At the LDA level, Pb₈S₃Se₅ (space group Pmm2) (remark: doubtful: it includes the strain energy of another functional's geometry) shows a formation energy of -0.53 eV per atom. According to PBEsol, SnP₂ (space group Pa-3) has a density of electronic states g(E) within roughly 0.4 eV on either side of the Fermi level of 0.236 states/eV per atom. According to PBEsol, TaMo₂N₃ (space group P-3m1) (P = 1.5 GPa) has a density of electronic states g(E) within roughly 0.2 eV on either side of the Fermi level of 0.553 states/eV per atom. At the LDA level, PbSiSe₃ (space group R3m) ((0001) plane strained biaxially by +0.8%) shows a density of electronic states g(E) within roughly 0.2 eV on either side of the Fermi level of 0.273 states/eV per atom.